First-principles data

Ge$_{3}$SiC (#8) by DFT (PBE) (remark: doubtful: it includes the strain energy of another functional's geometry) → energy of mixing from Ge3Si2 and Ge3C2 in the Cm structure -0.201 meV/atom